Simulation summary

According to r2SCAN, AlFeMoLi [F-43m] has a mean Bader basin volume (Li) of 2.7 Å³, a mean Bader basin volume (Mo) of 18.0 Å³, a mean Bader basin volume (Fe) of 20.1 Å³ and a mean Bader basin volume (Al) of 8.3 Å³. According to r2SCAN, Ba$_7$BiB$_6$O$_{18}$ [R-3] has a mean Bader basin volume (Ba) of 24.3 Å³, a mean Bader basin volume (Bi) of 16.2 Å³, a mean Bader basin volume (B) of 1.7 Å³ and a mean Bader basin volume (O) of 16.3 Å³. At the r2SCAN+rVV10 level, CuSe$_4$S$_2$Br$_2$ [P-1] shows a mean Bader basin volume (Cu) of 12.8 Å³, a mean Bader basin volume (Se) of 24.4 Å³, a mean Bader basin volume (S) of 25.5 Å³ and a mean Bader basin volume (Br) of 32.3 Å³. At the r2SCAN level, Cr$_3$CoMg$_2$S$_8$ [R-3m] shows a mean Bader basin volume (Mg) of 6.4 Å³, a mean Bader basin volume (Co) of 9.6 Å³, a mean Bader basin volume (Cr) of 9.8 Å³ and a mean Bader basin volume (S) of 25.6 Å³. At the r2SCAN level, Sn$_4$Ga$_2$Ba [Cmmm] shows a mean Bader basin volume (Ba) of 29.3 Å³, a mean Bader basin volume (Ga) of 23.6 Å³ and a mean Bader basin volume (Sn) of 29.4 Å³. According to r2SCAN, dizirconium silicide [I4/mmm] has a mean Bader basin volume (Zr) of 16.6 Å³ and a mean Bader basin volume (Si) of 25.2 Å³. At the r2SCAN level, Sn$_3$SrBa$_4$O$_{12}$ [Im-3m] shows a mean Bader basin volume (Ba) of 23.8 Å³, a mean Bader basin volume (Sr) of 14.1 Å³, a mean Bader basin volume (Sn) of 9.8 Å³ and a mean Bader basin volume (O) of 14.5 Å³. At the r2SCAN+rVV10 level, NbCs$_2$SBr$_5$ [I4mm] shows a mean Bader basin volume (Cs) of 36.2 Å³, a mean Bader basin volume (Nb) of 12.4 Å³, a mean Bader basin volume (S) of 33.4 Å³ and a mean Bader basin volume (Br) of 36.1 Å³. According to r2SCAN, PdIrTi$_2$ [Fm-3m] has a mean Bader basin volume (Ti) of 9.5 Å³, a mean Bader basin volume (Ir) of 23.6 Å³ and a mean Bader basin volume (Pd) of 18.4 Å³. At the r2SCAN level, Ga$_4$CoLa [Pmma] shows a mean Bader basin volume (La) of 22.3 Å³, a mean Bader basin volume (Co) of 14.4 Å³ and a mean Bader basin volume (Ga) of 17.6 Å³. According to r2SCAN, ZrMg$_6$Y [P4/mmm] has a mean Bader basin volume (Y) of 23.2 Å³, a mean Bader basin volume (Mg) of 18.1 Å³ and a mean Bader basin volume (Zr) of 58.1 Å³. At the r2SCAN level, PtAuZn [P2/m] shows a mean Bader basin volume (Pt) of 18.5 Å³, a mean Bader basin volume (Au) of 17.1 Å³ and a mean Bader basin volume (Zn) of 10.6 Å³. At the r2SCAN level, Ca10InNb5O24 [P1] shows a mean Bader basin volume (Ca) of 11.6 Å³, a mean Bader basin volume (In) of 11.5 Å³, a mean Bader basin volume (Nb) of 9.0 Å³ and a mean Bader basin volume (O) of 14.0 Å³. At the r2SCAN level, SnSc$_8$S$_4$ [I4/m] shows a mean Bader basin volume (Sc) of 15.5 Å³, a mean Bader basin volume (Sn) of 43.7 Å³ and a mean Bader basin volume (S) of 25.1 Å³. According to r2SCAN, La2PtAu3Ga4 [P-4m2] has a mean Bader basin volume (La) of 22.1 Å³, a mean Bader basin volume (Pt) of 24.1 Å³, a mean Bader basin volume (Au) of 25.2 Å³ and a mean Bader basin volume (Ga) of 15.3 Å³. According to r2SCAN, Ag$_2$HfP$_2$O$_8$ [P-3] has a mean Bader basin volume (Ag) of 21.3 Å³, a mean Bader basin volume (Hf) of 9.9 Å³, a mean Bader basin volume (P) of 2.7 Å³ and a mean Bader basin volume (O) of 14.9 Å³. According to r2SCAN, OsPb$_2$O$_6$ [P2$_1$/c] has a mean Bader basin volume (Pb) of 19.9 Å³, a mean Bader basin volume (Os) of 9.2 Å³ and a mean Bader basin volume (O) of 14.7 Å³. According to r2SCAN+rVV10, Ga$_2$Ba$_3$Sb$_4$ [C2/m] has a mean Bader basin volume (Ba) of 29.9 Å³, a mean Bader basin volume (Ga) of 21.9 Å³ and a mean Bader basin volume (Sb) of 43.9 Å³. At the r2SCAN+rVV10 level, C$_{32}$H$_{28}$Cl$_4$CuN$_6$O$_2$ [P-1] shows a mean Bader basin volume (N) of 11.4 Å³, a mean Bader basin volume (H) of 6.3 Å³, a mean Bader basin volume (Cu) of 11.1 Å³, a mean Bader basin volume (C) of 10.5 Å³, a mean Bader basin volume (O) of 12.4 Å³ and a mean Bader basin volume (Cl) of 31.3 Å³. According to r2SCAN+rVV10, C$_{12}$H$_{12}$CrO$_6$ [R3] has a mean Bader basin volume (Cr) of 9.1 Å³, a mean Bader basin volume (H) of 5.0 Å³, a mean Bader basin volume (C) of 9.6 Å³ and a mean Bader basin volume (O) of 18.1 Å³. According to r2SCAN+rVV10, SnHgCu$_2$Te$_2$Se$_2$ [C2] has a mean Bader basin volume (Cu) of 16.2 Å³, a mean Bader basin volume (Hg) of 27.7 Å³, a mean Bader basin volume (Sn) of 24.4 Å³, a mean Bader basin volume (Te) of 35.9 Å³ and a mean Bader basin volume (Se) of 29.5 Å³. According to r2SCAN, MoW$_4$V [C2/m] has a mean Bader basin volume (V) of 10.2 Å³, a mean Bader basin volume (W) of 16.8 Å³ and a mean Bader basin volume (Mo) of 14.9 Å³. According to r2SCAN, yttrium oxide sulfide [Immm] has a mean Bader basin volume (Y) of 13.7 Å³, a mean Bader basin volume (O) of 16.0 Å³ and a mean Bader basin volume (S) of 37.4 Å³. At the r2SCAN+rVV10 level, Sn$_4$BiSe$_7$ [Cm] shows a mean Bader basin volume (Bi) of 24.6 Å³, a mean Bader basin volume (Sn) of 21.9 Å³ and a mean Bader basin volume (Se) of 31.1 Å³. At the r2SCAN level, LaMgPt [Pnma] shows a mean Bader basin volume (La) of 23.2 Å³, a mean Bader basin volume (Mg) of 7.7 Å³ and a mean Bader basin volume (Pt) of 39.3 Å³. According to r2SCAN+U, UTl$_2$RbI$_8$ [P-1] has a mean Bader basin volume (Rb) of 31.8 Å³, a mean Bader basin volume (Tl) of 37.5 Å³, a mean Bader basin volume (U) of 20.8 Å³ and a mean Bader basin volume (I) of 53.6 Å³. At the r2SCAN level, Ga$_2$Cu$_2$Ba [I4/mmm] shows a mean Bader basin volume (Ba) of 27.5 Å³, a mean Bader basin volume (Cu) of 17.7 Å³ and a mean Bader basin volume (Ga) of 22.5 Å³. At the r2SCAN level, Nb$_2$Ta$_4$Ge$_3$C$_3$ [C2/c] shows a mean Bader basin volume (Ta) of 13.0 Å³, a mean Bader basin volume (Nb) of 12.9 Å³, a mean Bader basin volume (Ge) of 19.5 Å³ and a mean Bader basin volume (C) of 11.5 Å³. At the r2SCAN level, PaBa$_2$Rb$_3$O$_6$ [C2/m] shows a mean Bader basin volume (Rb) of 26.3 Å³, a mean Bader basin volume (Ba) of 25.1 Å³, a mean Bader basin volume (Pa) of 16.2 Å³ and a mean Bader basin volume (O) of 17.2 Å³. According to r2SCAN, Zr$_4$CS$_5$ [C2/m] has a mean Bader basin volume (Zr) of 12.5 Å³, a mean Bader basin volume (C) of 16.4 Å³ and a mean Bader basin volume (S) of 25.7 Å³. At the r2SCAN level, Bi$_2$In$_5$Mg$_4$ [P-1] shows a mean Bader basin volume (Mg) of 8.6 Å³, a mean Bader basin volume (In) of 33.3 Å³ and a mean Bader basin volume (Bi) of 42.3 Å³. At the r2SCAN+rVV10 level, Au$_3$Ag$_2$S$_3$ [C2] shows a mean Bader basin volume (Ag) of 18.8 Å³, a mean Bader basin volume (Au) of 24.9 Å³ and a mean Bader basin volume (S) of 21.0 Å³.